Computed values

With PBE0-D3(BJ)//ωB97X-D3(BJ), we obtain for the gas-phase dissociative ionization e⁻ + InMe2(iBu) → InMe(iBu) + CH3⁺ + 2 e⁻ (remark: not checked against measurements) a thermochemical threshold at 0 K of 12.60 eV.

Calculations on the gas-phase dissociative electron attachment e⁻ + BH2(NEtMe) → BH(NEtMe)⁻ + H with PBE0-D3(BJ)//ωB97X-D3(BJ) (remark: not checked against measurements) yield a thermochemical threshold at 0 K of 4.54 eV.